Simulation summary

bilayer of H-MoSeTe (Te-Mo-Se from the bottom) on H-MoSeTe (Se-Mo-Te from the bottom) in AbA CbC stacking, stacking notation starts at the bottom, capitals mark anions
functional: HSE06-D3(BJ) on r²SCAN+rVV10 geometries
remark: not checked against measurements; sensitive to the layer spacing, which this method didn't relax
energy measured from that of the AbA BaB registry: 83.47 meV per unit cell